Task: estimate the PBEsol result for GaSnAgF6 in P3.
Answer: theoretical VBM–CBM gap 3.4 eV

Q: What does DD-PBE0 give for PbTiBa2O6 in Amm2?
A: The theoretical VBM–CBM gap is 2.0 eV.

Task: estimate the mTASK result for SrSnF6 in R-3m.
Answer: theoretical VBM–CBM gap 8.0 eV

Task: estimate the HISS result for PdMn8 in I4/mmm (on the lattice of PdNi8).
Answer: theoretical VBM–CBM gap 0.0 eV

Q: What does PBEsol give for Tl2SBr2Cl4 in I4/mmm?
A: The theoretical VBM–CBM gap is 1.6 eV.

Q: What does DD-r2SCANH give for H2InBr5 in P1 (lattice parameters set to H2GaBr5 values)?
A: The theoretical VBM–CBM gap is 5.4 eV.

Task: estimate the rMS-RPBEl result for MoNbTi3Si3 in P4mm.
Answer: theoretical VBM–CBM gap 0.0 eV

Task: estimate the rev-vdW-DF2 result for VW3CN in Imm2.
Answer: theoretical VBM–CBM gap 0.0 eV

Task: estimate the HSE03 result for Al2InScN4 in C2/m.
Answer: theoretical VBM–CBM gap 3.0 eV

Experiment gives unstrained AlTa2C (211 MAX phase, P63/mmc) a band gap of 0 eV (a metal, no gap).
Q: What does HSE06 give for 211 MAX phase AlTa2C (-3% (11-20) biaxial strain)?
A: The theoretical VBM–CBM gap is 0.0 eV.

Task: estimate the HSE06 result for HfGeSe in P4/nmm.
Answer: theoretical VBM–CBM gap 0.0 eV

Task: estimate the HSE06 result for TaWTi2C4 in R3m.
Answer: theoretical VBM–CBM gap 0.0 eV